With LDA, we obtain for C$_4$H$_2$N$_{10}$O$_7$ (Pc) (under 3 GPa) a hole eff. mass (directional harmonic avg.) of 2.879 m0. Calculations on As$_2$O$_9$S$_2$ (P2$_1$/c) (under 0.5 GPa) with LMBJ (remark: doubtful) yield a hole eff. mass (directional harmonic avg.) of 2.622 m0. With r²SCAN+D3(BJ)-ATM, we obtain for C$_{16}$H$_{11}$BrO (P2$_1$/c) (under 2 GPa) a hole eff. mass (directional harmonic avg.) of 2.988 m0. With PBEsol, we obtain for ordered Ba$_{0.25}$Sr$_{0.75}$Se$_{0.25}$Te$_{0.75}$ (Amm2) (-2% (010) biaxial strain) a hole eff. mass (directional harmonic avg.) of 0.362 m0, a strain energy per atom of 9.478 meV atom⁻¹ and an average in-plane stress (tensile positive) of -2.210 GPa.